First-principles data

Crystal, Space group, System, Theory, Volume per atom [A^3/atom]
WReO6, P4/mmm, at 9 GPa, PET-MAD-S 1.6 (machine-learned potential), 12.9
CaGa5, F-43m, -, MACE-MPA-0 (machine-learned potential), 20.3
ordered W0.5Mo0.5N, Imm2, -0.5% uniaxial strain along [100], GGA-PBEsol, 9.9
CdZnSeS, I2_12_12_1, -, GGA-PBEsol, 24.0